Simulation summary

fluorinated m-HfO2(-111) slab with F coverage of 18.3 nm⁻², one impact of a neutral 25 eV Kr atom, 0° incidence, line of flight 1.14 Å from F located 1.0 Å above the top and 1.30 Å from Hf located 0.5 Å under the top, surface temperature 0 K, at the frame of greatest force on the projectile by RPBE on r²SCAN geometries (remark: not checked against measurements; one trajectory, not a mean) → potential energy U, with U = 0 for the slab at rest and the projectile infinitely far away 12.86 eV